Simulation summary

Calculations on the beryllium–scandium complex (Be(Si)–Sc(Si)) in 4H-silicon carbide (4H polytype, charge -2, spin 1/2, on the hexagonal site of Si and the quasi-cubic site of Si, about Cs symmetry, nucleus: C with 3 Si at 1.87 to 1.88 Å, 1 Be at 1.92 Å and 1 Sc at 2.79 Å, 3.2 Å from the atom with the most spin) with DFT-HSE06 yield a principal ¹³C hyperfine value (smallest in size) of 2.18 MHz, a principal ¹³C hyperfine value (middle in size) of 2.90 MHz, a principal ¹³C hyperfine value (largest in size) of 9.31 MHz and a core-polarization part of the isotropic ¹³C hyperfine coupling of -2.45 MHz. With DFT-HSE06, we obtain for an indium substitutional in cubic diamond (carbon) (charge +1, spin 1, about C3v symmetry, nucleus: C with 3 C at 1.50 Å and 1 In at 1.88 Å, 3.14 Å from the atom with the most spin) a principal ¹³C hyperfine value (smallest in size) of -3.55 MHz, a principal ¹³C hyperfine value (middle in size) of -3.55 MHz, a principal ¹³C hyperfine value (largest in size) of -6.31 MHz and a core-polarization part of the isotropic ¹³C hyperfine coupling of 0.08 MHz.